DFT results

## orthorhombic ZrAu$_3$ in Pmmn, orthorhombic
TASK results
DOS near E$_F$ (about ±0.4 eV): 0.417 states/eV per atom

## WPt14Pd in P4/mmm, neutral Pt vacancy (site 4 of 5), 32-atom cell
optB86b-vdW results
DOS near E$_F$ (about ±0.4 eV): 1.173 states/eV per atom